{"compound": "HfSiO4 (hafnium silicate)", "space_group": "I4_1/amd, tetragonal", "system": "Cu_Hf defect, charge 0, spin 3/2, about Cs symmetry, nucleus: Hf with 8 O at 2.08 to 2.27 Å, 3.85 Å from the atom with the most spin", "method": "DD-PBE0 on HSE06 geometries", "remark": "a lower, rearranged state exists; the ground state is unsure", "atomic spin population (Voronoi partitioning) [electrons]": -0.009}